* orthorhombic Ta2WMo2 (space group Fmmm), (001) biaxial strain, ε = -1.5%: PET-OMat-S (machine-learned potential) atomic volume 17 Å^3/atom
* monoclinic Ni3Sn2Sb2 (space group C2/m), -0.5% [001] uniaxial strain: PET-OMat-S (machine-learned potential) atomic volume 18 Å^3/atom
* Ga3AlO6 (space group R3): MACE-MPA-0 (machine-learned potential) atomic volume 10 Å^3/atom
* monoclinic W2MoS5Se (space group Cm): PET-MAD-S 1.6+D3(BJ) (machine-learned potential) atomic volume 18 Å^3/atom